Q: What does PBEsol give for Nb5PdTaTi [Immm, no. 71]?
A: The heat of formation is -0.06 eV per atom.

Task: estimate the MS-B86bl result for NiV [Amm2, no. 38] (remark: doubtful: it includes the strain energy of another functional's geometry).
Answer: heat of formation -0.13 eV per atom

Q: What does PBEsol give for BFe6Si2 [P-62m, no. 189]?
A: The heat of formation is -0.41 eV per atom.

Task: estimate the SevenNet-l3i5 (machine-learned potential) result for NaLaTi2O6 [P4/mmm].
Answer: heat of formation -3.04 eV per atom

Task: estimate the r2SCAN result for Hf3Al5 [Pmmm].
Answer: heat of formation -0.43 eV per atom

Q: What does HSE06 give for UPt2In [I4/mmm] (remark: doubtful: it includes the strain energy of another functional's geometry)?
A: The heat of formation is -0.92 eV per atom.

Q: What does PET-OMAD-S (machine-learned potential) give for Lu3PtRh2 [P4/mmm, no. 123]?
A: The heat of formation is -1.00 eV per atom.

Q: What does GAM give for S2Se2Te2Zr3 [P1, no. 1] (P1 atomic arrangement with 53% mixed pairs) (remark: doubtful: it includes the strain energy of another functional's geometry)?
A: The heat of formation is -0.80 eV per atom.

Task: estimate the PET-OMat-S (machine-learned potential) result for Cl3CoFeI [P1, no. 1].
Answer: heat of formation -0.67 eV per atom

Q: What does LDA give for Ti4AlN3 [P63/mmc] (remark: doubtful: it includes the strain energy of another functional's geometry)?
A: The heat of formation is -1.88 eV per atom.

Task: estimate the LAK result for Ag2CaGa4Y [Amm2, no. 38] (remark: doubtful: it includes the strain energy of another functional's geometry).
Answer: heat of formation -0.37 eV per atom

Task: estimate the MACE-MPA-0 (machine-learned potential) result for K2Te5 [C2/m, no. 12].
Answer: heat of formation -0.55 eV per atom

Task: estimate the MACE-MPA-0 (machine-learned potential) result for Ti3Cu2Ga3 [P-62m].
Answer: heat of formation -0.28 eV per atom

Q: What does LDA give for Ge2S3Sn4Te3 [Pm, no. 6] (remark: doubtful: it includes the strain energy of another functional's geometry)?
A: The heat of formation is -0.34 eV per atom.

Q: What does PET-OMat-S+D3(BJ) (machine-learned potential) give for AlS2 [P-1, no. 2] (remark: doubtful: it relaxed to a cell whose proportions differ from the given one's by over 8%)?
A: The heat of formation is -0.86 eV per atom.

Task: estimate the r2SCAN result for Na2TlPS4 [I-42m].
Answer: heat of formation -0.88 eV per atom

Q: What does MACE-MPA-0 (machine-learned potential) give for AsB2In4N5 [P3m1, no. 156] (remark: doubtful: it includes the strain energy of another functional's geometry)?
A: The heat of formation is 0.26 eV per atom.

Q: What does RPA@PBEsol give for Co2MoRu3 [P-6m2, no. 187] (remark: doubtful: it includes the strain energy of another functional's geometry)?
A: The heat of formation is 0.16 eV per atom.

Task: estimate the mBEEF result for GaIn3O12Y4 [P-1, no. 2] (remark: doubtful: it includes the strain energy of another functional's geometry).
Answer: heat of formation -2.85 eV per atom

Q: What does PBEsol give for SSc6Te2 [C2/m, no. 12]?
A: The heat of formation is -1.05 eV per atom.

Task: estimate the PBEsol result for BaCoNi3O8 [R-3m, no. 166].
Answer: heat of formation -1.28 eV per atom

Q: What does PET-OMAD-S (machine-learned potential) give for Ga3Pt5 [Pbam, no. 55]?
A: The heat of formation is -0.57 eV per atom.

Q: What does BEEF-vdW give for AlHfZr [P6_3/mmc, no. 194]?
A: The heat of formation is -0.31 eV per atom.

Q: What does LDA give for NbRu2Cu [P4/mmm] (remark: doubtful: it includes the strain energy of another functional's geometry)?
A: The heat of formation is -0.06 eV per atom.